Calculations on the band of the Si-O stretch of OH bonded to Si (the lower in wavenumber of 2 such; 2 modes per cell) at the reacting site after the step O-SiMe3* + Sn(NMe2)4 → O-Sn(NMe2)3* + SiMe3(NMe2) (earlier: SiMe3(NMe2) binds at O-H and loses NMe2 as HNMe2) on (101) surface of α-cristobalite SiO2 with 4.9 Q³ silanols/nm² (computational cell 1.6 nm² in area) with DFT (PBEsol) (remark: the product may have lower forms) yield an average bond length for the stretching mode of 1.637 Å.